Formula, Symmetry, Functional, Remark, Result, measured
La6Ni2N, P21/c, DFT (r2SCAN), -, first-neighbor distance r(La–N) 2.52 Å; first-neighbor distance r(La–Ni) 2.73 Å, -
Ta3Fe4Ga, R-3m, DFT (r2SCAN), -, ρλ along the worst axis 42.0 ×10⁻¹⁶ Ω m², -
Mg5Pt6Zn, "Immm, #71", DFT (r2SCAN), -, avg. Bader vol. (Mg) 5.0 Å³; avg. Bader vol. (Pt) 24.4 Å³; avg. Bader vol. (Zn) 10.8 Å³, -
Cs3CeAc3Se8, "R-3m, #166", r2SCAN+rVV10, -, energy above the ground-state hull 49 meV/atom; cohesion energy 4.68 eV per atom; volumetric mass density 5.18 g/cm3; E_form (SOC) -2.028 eV per atom, -
ErSF, P4/nmm, DFT (r2SCAN), 4f levels left out, energy above the ground-state hull 0.0 meV/atom; volumetric mass density 7.74 g/cm3, "density = 7.63 g/cm³ (tetragonal PbFCl type, X-ray density)"
Hf6NiBi2, "P-62m, #189", DFT (r2SCAN), -, compression modulus 121 GPa, -
Ra2UO4, Pbam, r2SCAN+U, -, energy above the ground-state hull 6 meV/atom; volumetric mass density 9.02 g/cm3, -
Tb4FeGa12, "Im-3m, #229", DFT (r2SCAN), -, electron occupation of the 4p subshell per gallium atom 2.0; centroid of the occupied Ga 4p PDOS (EF = 0) -3.36 eV, -
BaAg2ZnF8, "P-1, #2", r2SCAN shifted to the HSE06 gap, -, direct absorption edge (α = 1 μm⁻¹) 2.87 eV; theoretical absorption edge offset above Eg 0.03 eV; direct absorption edge (α = 10 μm⁻¹) 3.06 eV; coefficient of direct absorption for 589 nm light 0.00 per μm; theoretical maximum power conversion efficiency of a 0.5 μm thick solar cell from direct absorption 5.9 %, -
K2As, "R-3m, #166", r2SCAN+rVV10, -, energy above the ground-state hull 21 meV/atom; cohesion energy 2.13 eV per atom; volumetric mass density 2.58 g/cm3, -
ZrTiSbP, "P63mc, #186", DFT (r2SCAN), -, real part of the dielectric function at 633 nm 4.9; imaginary relative permittivity (2nk) at 633 nm 18, -
Cs2SnTe3O12, "R-3m, #166", DFT (r2SCAN), -, avg. Bader vol. (Cs) 33.8 Å³; avg. Bader vol. (Sn) 9.7 Å³; avg. Bader vol. (Te) 8.4 Å³; avg. Bader vol. (O) 14.0 Å³, -